Simulation summary

We ran the study of a defect (r2SCAN+rVV10, along one configuration coordinate) on the C_N defect in rhombohedral Sr4N2ICl [R-3m] and found that its Huang-Rhys factor of the defect is 19.8.